Task: estimate the optB88-vdW//r2SCAN+rVV10 result for MoCl5 adsorbed on a full inhibitor layer of butanethiol (bound by BuSH + OH* → C4H9S* + H2O; 5.6 per nm²) on Cu₂O(100) with 5.6×10¹⁴ cm⁻² bridging OH (copper native oxide model) (A = 1.43 nm² per cell) (remark: not checked against measurements; the adsorbed precursor is ionized, so this holds only at about one per cell).
Answer: non-dissociative adsorption energy (negative if bound) -0.99 eV